Formula; Theory; Remark; Formation energy (against CH4(g) and H2(g)) [eV]
CH3C on Ni-terminated δ-Ni2Si(100), indexed with b < a < c; rev-vdW-DF2; this method missed its lab check; 2.02